Calculations on polar orthorhombic (Pca21) HfO2 with Gd on 12.5% of the cation sites and compensating vacancies on 3.12% of the O sites ((001) film at -2% biaxial strain, one quasi-random Hf28Gd4O62 cell, uniform polarization reversal with oxygen crossing the cation planes, through Pbcm) with r²SCAN+rVV10 yield a mean travel of the anions relative to the cations of 0.759 Å and an effective charge of an anion over its travel of -1.98 e.
With harmonic transition-state theory on RPBE//rev-vdW-DF2, we obtain for the surface reaction CH₃CHNCH₃* → CH₃CNCH₃* + H* over η2-CuAl(001) (Al/Cu termination, b < c < a setting) a log10 of the forward rate constant in s⁻¹ (200 °C) of 10.3, a log10 of the forward rate constant in s⁻¹ (300 °C) of 10.8, a log10 of the forward rate constant in s⁻¹ (400 °C) of 11.2, a log10 of the backward rate constant in s⁻¹ (300 °C, per site at unit coverages) of 8.5 and a log10 of the reaction probability per collision from the gas (300 °C) of -1.2.
Calculations on Tc_Al in sapphire (aluminum(III) oxide) (charge +2, spin 1, about C1 symmetry, nucleus: O with 1 Tc at 1.85 Å and 3 Al at 1.90 to 2.12 Å, 1.85 Å from the atom with the most spin) with r²SCAN on HSE06 geometries (remark: in a test radical the isotropic part was over 25% off the all-electron value) yield an isotropic ¹⁷O hyperfine coupling a of -3.16 MHz and an axial ¹⁷O hyperfine coupling b (A∥ = a + 2b) of -7.01 MHz.
Calculations on *NHN → *NH + *N over Ir(100) with harmonic transition-state theory on r²SCAN+rVV10//rev-vdW-DF2 (remark: the same calculation in rev-vdW-DF2 missed its lab check on barriers) yield a log10 of the forward rate constant in s⁻¹ (200 °C) of 7.7, a log10 of the forward rate constant in s⁻¹ (300 °C) of 8.7, a log10 of the forward rate constant in s⁻¹ (400 °C) of 9.4 and a log10 of the backward rate constant in s⁻¹ (300 °C, per site at unit coverages) of 3.3.
With optB86b-vdW on r²SCAN geometries, we obtain for In on W's site in WN [Pm-3m] (rich limits set by the pure elements or spontaneous vacancies, ignoring other compounds) (remark: not checked against measurements) a solution energy (W-rich, In from bulk In) of 3.96 eV and a solution energy (N-rich, In from bulk In) of 2.88 eV.
With HSE06, we obtain for Ir on Ga's site in wurtzite GaN [P63mc] (in its lowest form at each charge) (remark: not checked against measurements) a relaxation volume (charge +1, Fermi level at the valence band top) of 3.9 Å³, a relaxation volume (charge +1, Fermi level at the conduction band bottom) of 10.0 Å³, a slope of the formation energy with tensile biaxial strain in the (001) plane (charge +1, Fermi level at the valence band top) of -150 meV/%, a slope of the formation energy with tensile strain under uniaxial stress along [100] (charge +1, Fermi level at the valence band top, minimum over orientations) of -72 meV/% and a slope of the formation energy with tensile strain under uniaxial stress along [100] (charge +1, Fermi level at the valence band top, maximum over orientations) of -9 meV/%.
Calculations on nitrogen in-diffusion at the ferromagnetic cobalt(0001) surface (N overlayer of areal density 10.5 nm⁻² (5 atoms per cell), most weakly held atom penetrating from its optimal site on the surface to its optimal site no more than 2.15 Å beneath it, remainder left adsorbed) with BEEF-vdW + harmonic transition-state theory on rescaled rev-vdW-DF2 geometries and vibrations (remark: not checked against measurements; a lower route may have been missed) yield a log10 of the rate constant in s⁻¹ (200 °C) of 3.9, a log10 of the rate constant in s⁻¹ (300 °C) of 5.4 and a log10 of the rate constant in s⁻¹ (400 °C) of 6.6.
Calculations on an O atom (bonded to 4 In; 3.23 Å from the defect) at an O vacancy (charge +2; the missing O was bonded to 3 In and 1 Ga; nearest metals In at 2.2 Å, In at 2.3 Å, In at 2.5 Å, Ga at 2.6 Å and Ga at 3.1 Å) in amorphous In-Ga-Zn oxide (In:Ga:Zn = 2:1:3) with HSE06 on r²SCAN geometries (remark: such values missed their lab check; a learned potential made the glass; the sign means little, as η is near 1) yield a quadrupole coupling C_Q of ¹⁷O of 3.19 MHz.
Calculations on single Sc atom on suspended single-layer InSe with one V_Se in the top face (in its adsorbed configuration, reached from the upper face) with r²SCAN+rVV10 (remark: this method missed its lab check) yield a height above the sheet's mid-plane of 3.16 Å.
Calculations on N on O's site next to a vacancy of O in cubic Sc2O3 [Ia-3] (in its lowest form at each charge) with HSE06 (remark: the supercell may bias an open shell's anisotropy; not checked against measurements) yield a slope of the formation energy with tensile biaxial strain in the (001) plane (charge 0, minimum over orientations) of -41 meV/%, a slope of the formation energy with tensile biaxial strain in the (001) plane (charge 0, maximum over orientations) of -28 meV/%, a slope of the formation energy with tensile strain under uniaxial stress along [110] (charge 0, minimum over orientations) of -31 meV/% and a slope of the formation energy with tensile strain under uniaxial stress along [110] (charge 0, maximum over orientations) of 0 meV/%.
Calculations on CH3 adsorbed on Al-terminated RuAl(100) precovered with 6.5 CH3 per nm² (surface cell area 1.07 nm²) with rev-vdW-DF2 (remark: this method missed its lab check on clean surfaces; the layer rearranges into a higher form than its reference, and a lower one may exist) yield an adsorption energy (negative if bound) of -1.85 eV and a change in adsorption energy from the clean surface (positive if weaker) of 0.50 eV.
With DD-PBE0 on HSE06 geometries, we obtain for Hg_Si in 4H-carborundum [#186] (4H host, spin-1 center with charge 0 at the hexagonal silicon site, roughly Cs symmetric) a net spin on all the C atoms of 1.67 electrons, a net spin on all the Hg atoms of 0.21 electrons and a net spin on all the Si atoms of 0.13 electrons.
Calculations on an N atom (bonded to 2 C and Zr, and to Si of the surface) of intact adsorbed Zr(NMe2)4 on F/Si(100)-(2×1) (1 ML, one F per dimer atom) (coverage 0.85 × 10¹⁴ cm⁻²) with r²SCAN+rVV10 (remark: at best metastable, as a reacted form is lower) yield a shortest bond length N-C of 1.47 Å, a longest bond length N-C of 1.48 Å, a bond length N-Zr of 2.42 Å, a bond length N-Si (to the surface) of 1.83 Å and a height above the adsorbate-free surface's top heavy atom of 0.4 Å.
With r2SCAN, we obtain for an In atom (bonded to 6 O; 3.82 Å from the defect) at an O vacancy holding one H (charge +1; as H on metal; the missing O was bonded to 3 In and 1 Ga; nearest metals In at 2.2 Å, In at 2.2 Å, In at 2.2 Å, Ga at 2.3 Å and Ga at 4.0 Å) in amorphous oxide of In and Ga in the atomic ratio 2:1 (remark: not checked against measurements; a learned potential made the glass; without the cell's charged background, about 0.2 eV higher per unit of positive charge; with the core hole its sign may differ) an initial-state In 1s binding-energy shift (relative to its element's mean in the defect-free film) of -0.22 eV and an initial-state In 1s binding-energy shift (relative to the same atom without the defect) of 0.06 eV.
With RPBE on r²SCAN geometries, we obtain for Zn_N in tantalum(III) nitride [#187] (remark: not checked against measurements; may not be converged with the cell's size) a solution energy (against bulk Zn and N2) of 8.53 eV.
Calculations on one Cr atom on free-standing pristine graphene, at 4% biaxial tension with rev-vdW-DF2 on r²SCAN+rVV10 geometries (remark: the same calculation in r2SCAN+rVV10 missed its lab check) yield a binding energy (at its deepest site, against the free atom, positive if bound) of 0.66 eV.
Calculations on interstitial As in monoclinic HfO2 [P21/c] (charge +3, no free-carrier scattering, 1e20 defects/cm³, averaged over directions) with HSE06 (partly with r²SCAN force constants) + T-matrix and Boltzmann transport (remark: the same calculation in r2SCAN missed its lab check on dopants that give free carriers; the defect's scattering is probably a little low; the host's anharmonic force constants fit less well than usual) yield a reduction of the lattice thermal conductivity at 300 K of 27 % and an added thermal resistivity at 300 K of 28 m K/kW.
Calculations on the S_N-V_Al complex in wurtzite aluminium nitride [#186] (charge state 0, S = 1, approximately Cs symmetry) with DD-PBE0 on HSE06 geometries yield a net spin on all the Al atoms of 0.04 electrons, a net spin on all the N atoms of 1.87 electrons and a net spin on all the S atoms of 0.09 electrons.
With HSE06, we obtain for Al on B's site next to Be on B's site in h-BN [P63/mmc] (at the measured lattice, charge +1, spin 1, about C1 symmetry, nucleus: Be with 3 N at 1.55 to 1.58 Å, part of the defect, 1.58 Å from the atom with the most spin) a principal ⁹Be hyperfine value (smallest in size) of 3.00 MHz, a principal ⁹Be hyperfine value (middle in size) of 4.72 MHz and a principal ⁹Be hyperfine value (largest in size) of 5.88 MHz.
With rev-vdW-DF2, we obtain for the reaction Al(N(CH3)2)(Me-amd)* → Al(N(CH3)2)* + Me-amd* on Al/Cu-terminated θ-CuAl2(101) (Me-amd: N,N'-dimethylacetamidinate) (remark: this method missed its lab check; the saddle has no imaginary mode on a rigid slab) an activation barrier from the adsorbed reactant of 0.99 eV.
Calculations on the etch step (*Ge)GeHF2 + HF(g) → *GeH + GeHF3(g) (HF breaking the last Ge-Ge back bond) on H-covered Ge(111) with one adatom bound to each topmost Ge (1.25 nm² surface cell) with RPBE//r²SCAN+rVV10 (remark: not checked against measurements) yield an adsorption energy before reaction (negative if bound) of -0.14 eV, a reaction energy (from the separated reactants to the separated products) of -0.12 eV, a reaction energy (from the separated reactants to the adsorbed products, before desorption) of 0.04 eV and a desorption energy of the gaseous product of -0.16 eV.
With r2SCAN, we obtain for an O atom (bonded to 4 In; 3.65 Å from the defect) at interstitial H (charge -1; as H on metal; nearest metals Zn at 1.6 Å, In at 1.9 Å, Zn at 2.1 Å, Zn at 2.6 Å and Zn at 3.2 Å) in amorphous oxide of In and Zn in the atomic ratio 1:2 (remark: not checked against measurements; a learned potential made the glass; usually not the lowest form at this charge; without the cell's charged background, about 0.2 eV higher per unit of positive charge; with the core hole its sign may differ) an initial-state O 1s binding-energy shift (relative to its element's mean in the defect-free film) of -0.19 eV and an initial-state O 1s binding-energy shift (relative to the same atom without the defect) of -0.10 eV.
Calculations on an unsupported (0001)-oriented slab of 6 cation layers from the P-3m1 hexagonal polymorph of La₂O₃ (indexed on a 3.9 × 3.9 × 6.1 Å cell, 2×2 supercell, clean, 1 Al substituting for La per 53 Å² cell in the second cation layer) with r²SCAN+rVV10 (remark: not checked against measurements) yield a solution energy (taking up corundum and giving off hexagonal La2O3) of 1.223 eV per Al and a change on doping in the vacuum-level step (face near the dopants minus far face) of 0.61 eV.
With HSE06 on r²SCAN geometries, we obtain for MgZnO₂(Pmc21):Zr_Mg 12.5%, 2.6×10²¹ cm⁻³ (ordered alloy, neutral dopant supercell, cell not relaxed after doping (undoped r2SCAN lattice), m site, no spin-orbit) (remark: not checked against measurements; the host is distorted throughout the cell; another form is close in energy, and other methods may prefer it) a shift on doping of the lowest level into which the valence band edge splits of -0.449 eV, a spectral weight of the lowest level into which the valence band edge splits of 32 %, a shift on doping of the second-lowest level into which the valence band edge splits of 0.018 eV and a spectral weight of the second-lowest level into which the valence band edge splits of 41 %.